Mo5Cr4 (I4/mmm), W substituting for Mo (14-fold site), 10% W; HSE; density of states within about 0.4 eV of the Fermi level: 0.467 states/eV per atom
AcTlI, neutral antisite Tl on the I sublattice (TlI) in a sheet, periodic cell with 24 atoms; r²SCAN; electron affinity: 3.60 eV
Li2NbO3 (C2/m), (010) surface, 4.4 Å film; HSE12+SOC; electron affinity: 1.76 eV
Zr$_{4}$ZnN$_{3}$ (P6$_{3}$/mmc); HSE; density of states within about 0.4 eV of the Fermi level: 0.314 states/eV per atom
ZrRhAl5 (P4/mmm), Zn substituting for Al (12-fold site), 2.5% Zn; r²SCAN; lattice constant a: 4.175 Å; lattice constant c: 6.749 Å; mean distance from the doped site to its 12 nearest neighbours: 2.906 Å; change in volume per atom: -0.157 %
Sc$_{2}$CuSe (Cmcm), (0 1 0) surface plane, 10.5 Å thick; PET-OMAD-S (machine-learned potential); surface energy: 0.50 J/m²
TiMnPtAl (F$\bar{4}$3m), (1 1 0) surface plane, 4.2 Å thick; HSE (remark: doubtful); net magnetic moment: 0.69 μB per atom
InAl$_{3}$P$_{3}$As (Amm2), S substitutional on P (SP) (next to 3 Al and 1 In), 1-in-12 replacement; DFT-LDA; computed widest gap near the Fermi level: 0.911 eV; computed gap between filled and empty levels: 0.000 eV
CrVO4-type aluminium orthophosphate; r²SCAN+D3(BJ)-ATM; computed widest gap near the Fermi level: 6.187 eV; computed gap between filled and empty levels: 6.187 eV [observed: AlPO4 (phase not stated): optical gap = 8.1 eV]
NbMo$_{2}$ (I4/mmm); r²SCAN; formation energy: -0.12 eV per atom
Ga$_{4}$NP$_{2}$Sb (Pmm2); optPBE-vdW; density of states within about 0.4 eV of the Fermi level: 0.150 states/eV per atom
Cu$_{3}$Si$_{2}$ (R$\bar{3}$m); GGA-PBEsol; lowest optical phonon at the zone centre (negative if imaginary): 89.45 cm⁻¹
TiMnIrSn (F$\bar{4}$3m), (1 1 0) surface plane, 4.4 Å thick; r²SCAN (remark: doubtful); surface energy: 1.11 J/m²
UPtAl (P$\bar{6}$2m); MACE-MPA-0 (machine-learned potential); volume: 19.5 Å³ per atom
Sr$_{3}$Ca$_{15}$BiTe$_{17}$ (Cm); r²SCAN; lattice constant a: 15.13 Å; lattice constant b: 13.63 Å; lattice constant c: 12.89 Å
Mo2CoAl9 (P1), neutral Al vacancy (site 5 of 5), 36-atom cell; r²SCAN; density of states within about 0.4 eV of the Fermi level: 0.538 states/eV per atom